{"compound": "(001) FeTeO3F surface", "space_group": "P21/c", "system": "film thickness 12.3 Å", "method": "PBEsol+DMFT", "remark": "not the ground state", "maximum dynamically screened moment of a d shell in the paramagnetic state [μB]": 4.726, "instantaneous d-shell moment (maximum over sites) [μB]": 4.752}